First-principles data

When Be-doped InAs (F-43m, 2.8×10²⁰ cm⁻³, 1.56% of In sites substituted) (periodically repeated neutral impurity, at the pure host's r2SCAN+rVV10 lattice constants, SOC not included) is calculated with DFT (r2SCAN) (remark: not checked against measurements), the number of delocalised holes introduced per dopant is 1.
We ran r²SCAN on r²SCAN+rVV10 geometries on 2H-WS2 (P63/mmc) containing 2.3×10²¹ cm⁻³ substitutional As_S defects (6.25% of S sites) (bulk layered structure, periodically repeated neutral impurities, r2SCAN+rVV10 lattice of the pure host, spin-orbit coupling not included) (remark: not checked against measurements) and found that its number of delocalised holes introduced per dopant is 1.
When P-4m2 Si3Ge with 7.5×10²⁰ In atoms/cm³ occupying 2.08% of the Si positions (ordered alloy, periodic array of neutral dopants, site beside 2 Si and 2 Ge, at the undoped r2SCAN lattice, site symmetry mm2, no spin-orbit coupling) is calculated with HSE06 on r²SCAN geometries (remark: not checked against measurements; another form is close in energy, and other methods may prefer it), the number of delocalised holes introduced per dopant is 1.
When 2H-WSe2 (space group P63/mmc) with Ta replacing 3.12% of the W atoms (5.0×10²⁰ cm⁻³) (bulk layered structure, periodically repeated neutral impurities, r2SCAN+rVV10 lattice of the pure host, spin-orbit coupling not included) is calculated with r²SCAN on r²SCAN+rVV10 geometries (remark: not checked against measurements), the number of delocalised holes introduced per dopant is 1.
We ran HSE06 on r²SCAN+rVV10 geometries on 2H-WS2 (P63/mmc) with Ta on 12.5% of the W sites (2.3×10²¹ cm⁻³) (bulk layered crystal, periodic array of neutral dopants, at the undoped r2SCAN+rVV10 lattice, no spin-orbit coupling) (remark: not checked against measurements) and found that its number of delocalised holes introduced per dopant is 1 and its calculated undoped band-gap energy Eg0 is 1.576 eV.
When the P6₃mc phase of GaN with 2.08% of its gallium atoms replaced by magnesium (9.2×10²⁰ cm⁻³) (periodically doped with neutral impurities, r2SCAN cell parameters from before doping, excluding SOC) is calculated with LAK on r²SCAN geometries (remark: not checked against measurements), the number of delocalised holes introduced per dopant is 1.
We ran HSE06 on r²SCAN geometries on Zn-doped InAs (F-43m, 5.6×10²⁰ cm⁻³, 3.12% of In sites substituted) (periodically repeated neutral impurity, at the pure host's r2SCAN+rVV10 lattice constants, SOC not included) (remark: not checked against measurements) and found that its number of delocalised holes introduced per dopant is 1 and its calculated undoped band-gap energy Eg0 is 0.385 eV.
We ran TASK on r²SCAN+rVV10 geometries on 2H-WSe2 (P63/mmc) with Nb on 3.12% of the W sites (5.0×10²⁰ cm⁻³) (bulk layered crystal, periodic array of neutral dopants, at the undoped r2SCAN+rVV10 lattice, no spin-orbit coupling) (remark: not checked against measurements) and found that its number of delocalised holes introduced per dopant is 1.